Cu [#225], cleavage along a (111) plane doped with Os at Cu sites, Os coverage 4.52 atoms nm⁻² or 1 per 4 primitive 1×1 cells, no net cell charge, cleavage through a 2.06 Å interlayer gap by r²SCAN (remark: not checked against measurements) -> change in the rigid work of separation per Os atom (from the pure crystal's) 0.51 eV, peak traction (in rigid separation) 25.9 GPa, relative change in the peak traction (from the pure crystal's) 16.4 %
the reaction CH3CH* → CH3* + CH* on Mo(111) by RPBE//rev-vdW-DF2 (remark: not checked against measurements) -> reaction energy (each species adsorbed separately) -0.34 eV
a-SiO2 with a surface OH coverage of 4.1 per nm², MoO2Cl2 adsorbed on a full inhibitor layer of trimethoxy(propyl)silane (bound by Si(nPr)(OMe)3 + H* → SiC5H13O2* + CH4O; 2.8 per nm²), less one molecule per cell,, 1.45 nm² supercell by r²SCAN+rVV10 (remark: not checked against measurements; one patch of a glass that a learned potential made; the slab has a lower form) -> molecular adsorption energy (negative if bound) -0.84 eV
interstitial B at the (101) twin boundary in MnP-type NiSi, one solute atom per 1.01 nm² by RPBE (remark: not checked against measurements; the fracture surfaces are metastable) -> Rice-Wang change in the work of separation per solute atom (negative if embrittling) (solute at its most stable site on either fracture surface) -0.09 eV
SiN(CH3)2 adsorbed on the (110) facet of Mo5Si3 with Si as the terminating layer by r²SCAN+rVV10//rev-vdW-DF2 (remark: the same calculation in rev-vdW-DF2 missed its lab check) -> formation energy (against CH4(g), NH3(g), SiH4(g) and H2(g)) 0.72 eV
gas-phase DI channel e⁻ + TaOF → 2e⁻ + TaO⁺ + F by r²SCAN-D4//ωB97X-D3(BJ) (remark: not checked against measurements) -> thermochemical threshold energy at 0 K 13.93 eV
a Mo vacancy near the interface of h-BN on monolayer MoS2, 3.1 Å into the monolayer MoS2 from interface 2, at a site bonded to 6 S, Fermi level at the VBM of monolayer MoS2, against bcc Mo by HSE06+D3(BJ) (remark: one site in one model; the carrier is trapped on other atoms nearby; not converged with the cell's size; a broken-symmetry spin state; a hybrid's energy for a metal is a doubtful reference; not checked against measurements) -> formation energy (charge -1) 8.86 eV
La-substituted wurtzite Ga0.75Sc0.25N (2.08% cation-site substitution), fully relaxed Ga35Sc12LaN48 supercell, one special quasi-random structure by LDA (remark: not checked against measurements) -> electromechanical coupling kt² 8.2 %
noncentrosymmetric orthorhombic Pca2₁ polymorph of HfO2, lattice-matched to the polar phase's (011) plane under +2% biaxial strain, in its own preferred orientation by energy by r²SCAN (remark: not checked against measurements) -> shortest edge of the pseudocubic cell 5.037 Å, middle edge of the pseudocubic cell 5.080 Å, longest edge of the pseudocubic cell 5.352 Å
amorphous hydrogenated silicon nitride (SiN:H) with 20 atomic percent hydrogen (simulation cell Si44N62H26), reaction Si-N + H2O → Si-OH + H-N of one molecule with one Si-N bond, bare site, one typical 1.76 Å bond, target Si with 4 N neighbors, leaving N with 3 Si neighbors, angles to the bond 120° and 122° by r²SCAN+rVV10 (remark: the glass is a bond-switching model) -> Bader charge of the attacked Si 3.08 e, Bader charge of the leaving N -2.30 e
Si–O bond cleavage in Si(OH)F2-OSi(OH)3 (a cluster model of SiO2) by HF2⁻ in aqueous solution, associative pathway, 3 additional explicit waters, etchant concentration 1 mol/L by ωB97M-V/C-PCM//B3LYP-D4 (remark: this method missed its lab check) -> Gibbs energy barrier at 25 °C (largest rise from the reactants or any minimum reached first) 44.9 kJ/mol, log10 of the Eyring rate per bond in s⁻¹ (25 °C, 1 mol/L of etchant) 4.9
ZrBe2 [P6/mmm] by LAK (remark: not checked against measurements; the lattice has imaginary phonons at 295 K in one or more functionals) -> product ρλ of resistivity and mean free path (constant mean free path, along a) 11.8 ×10⁻¹⁶ Ω m², product ρλ of resistivity and mean free path (constant mean free path, along c) 6.98 ×10⁻¹⁶ Ω m², product ρλ of resistivity and mean free path (constant mean free path, averaged over directions) 9.60 ×10⁻¹⁶ Ω m²
[SnF4(OH)2]²⁻ in aqueous solution, oct., spin mult. 1 by B3LYP-D4/C-PCM with no outer waters -> highest harmonic wavenumber 3798 cm-1
the gas-phase reaction B(SiMe3)Cl2 → BCl2 + SiMe3 by ωB97M(2)//PBE0-D3(BJ) (remark: not checked against measurements) -> bond dissociation enthalpy at 298 K 376.7 kJ/mol
amorphous In-Ga oxide (In:Ga = 1:5), O atom (bonded to 3 Ga; 3.00 Å from the defect) at an O vacancy holding one H (charge +1; as H on metal; the missing O was bonded to 3 Ga; nearest metals Ga at 2.0 Å, Ga at 2.2 Å, Ga at 2.7 Å, Ga at 3.0 Å and Ga at 3.3 Å) by HSE06 on r²SCAN geometries (remark: such values missed their lab check; a learned potential made the glass; includes a lasting rearrangement of the glass) -> quadrupole coupling C_Q of ¹⁷O 5.69 MHz
tricarbonyl(1,3-cyclohexadiene)ruthenium adsorbed on bare RuAl(110), adsorbed as the whole molecule, 1.00 per square nanometre by r²SCAN+rVV10 -> deformation energy of the surface 0.43 eV, deformation energy of the adsorbate 3.82 eV, interaction energy of the deformed adsorbate and surface -8.71 eV, nonlocal dispersion term of the adsorption energy -0.99 eV